Crystal, Symmetry, Functional, Remark, Mean altermagnetic spin-splitting energy calculated with the HSE06 hybrid functional [eV]
MnCaCl₄, Fdd2, a study of an altermagnet's splitting in HSE06 (with r²SCAN+U's k-mesh correction), -, 0.058
Cs2MgMn2Te4, P42/nnm, a study of an altermagnet's splitting in HSE06 (with r²SCAN+rVV10's k-mesh correction), -, 0.057
CuRbCl₃, P4/mbm, a test of r²SCAN's magnetic order (no splitting calculated), -, 0.000
Fe2UO6, P21, a study of an altermagnet's splitting in HSE06 (with r²SCAN's k-mesh correction), from a coarse k-mesh, 0.045
TaBr₂F₂, Pc, a test of r²SCAN+rVV10's magnetic order (no splitting calculated), -, 0.000
Ru₂BaO₆, Fm-3m, a test of r²SCAN+rVV10's magnetic order (no splitting calculated), -, 0.000
ReFeNiO₆, P4₂nm, a test of r²SCAN+U's magnetic order (no splitting calculated), -, 0.000
WOsLiO₆, P-42₁m, a study of an altermagnet's splitting in HSE06 (with r²SCAN's k-mesh correction), -, 0.170
CsMo2I2Br5, I41/amd, a study of an altermagnet's splitting in HSE06 (with r²SCAN+U+rVV10's k-mesh correction), -, 0.046
MnScO₅As, C2/c, a test of r²SCAN+U's magnetic order (no splitting calculated), -, 0.000
RuLi₂O₄, Pc, a test of r²SCAN's magnetic order (no splitting calculated), -, 0.000
CrNiBr₄, Pc, a test of r²SCAN+U+rVV10's magnetic order (no splitting calculated), -, 0.000
Ni₂CdF₇, C2/c, a study of an altermagnet's splitting in HSE06 (with r²SCAN+U's k-mesh correction), from a coarse k-mesh, 0.028
Nb₂Ni₄O₉, C2/c, a test of r²SCAN+U's magnetic order (no splitting calculated), -, 0.000
K2NaCuF6, Fm-3m, a test of r²SCAN's magnetic order (no splitting calculated), -, 0.000
CuCrO(AsO4), C2/c, a test of r²SCAN's magnetic order (no splitting calculated), -, 0.000
Cu₂LiF₆, P4₂/mnm, a test of r²SCAN's magnetic order (no splitting calculated), -, 0.000
LiNi4FeF12, I41md, a study of an altermagnet's splitting in HSE06 (with r²SCAN+U's k-mesh correction), from a coarse k-mesh, 0.029
VCsI₃, P6₃/mmc, a test of r²SCAN+U+rVV10's magnetic order (no splitting calculated), -, 0.000
1T-VCl₂, -, a test of r²SCAN+rVV10's magnetic order (no splitting calculated), -, 0.000
Dy2CoTiO6, P21/c, a test of r²SCAN's magnetic order (no splitting calculated), -, 0.000
CsNb2I7, Fdd2, a test of r²SCAN+rVV10's magnetic order (no splitting calculated), -, 0.000
CaTcO3, Pnma, a study of an altermagnet's splitting in HSE06 (with r²SCAN's k-mesh correction), from a coarse k-mesh, 0.024
RuAlO₄, I4₁md, a study of an altermagnet's splitting in HSE06 (with r²SCAN's k-mesh correction), from a coarse k-mesh, 0.151
FeCuBr₄, P-42c, a study of an altermagnet's splitting in HSE06 (with r²SCAN+rVV10's k-mesh correction), from a coarse k-mesh, 0.044
RbCuF3, P4/mbm, a test of r²SCAN+rVV10's magnetic order (no splitting calculated), -, 0.000
ScMnLiS₃, P6₃22, a study of an altermagnet's splitting in HSE06 (with r²SCAN+rVV10's k-mesh correction), -, 0.099
TaMoO4, I41md, a study of an altermagnet's splitting in HSE06 (with r²SCAN's k-mesh correction), -, 0.109
Sr3Ru2O7F2, P2/c, a test of r²SCAN's magnetic order (no splitting calculated), -, 0.000
OsPb₂CaO₆, P2₁/c, a test of r²SCAN's magnetic order (no splitting calculated), -, 0.000
FeO(OH), Fdd2, a study of an altermagnet's splitting in HSE06 (with r²SCAN+U's k-mesh correction), -, 0.096
Os₂AgNaO₆, P2/c, a study of an altermagnet's splitting in HSE06 (with r²SCAN's k-mesh correction), -, 0.041